Computed values

Task: estimate the r2SCAN+rVV10 result for an F atom (bonded to B) of intact adsorbed BF3 on distorted cubic TaN(100) without adsorbates (coverage 0.65 per nm²) (remark: the thin slab distorts; the surface is metastable, as it has a lower form).
Answer: bonded F–B distance 1.34 Å and Δz above the uppermost heavy atom of the adsorbate-free surface 2.8 Å